Calculated properties

PbSn (space group R-3m) by optB86b-vdW -> calculated band-gap energy 0.00 eV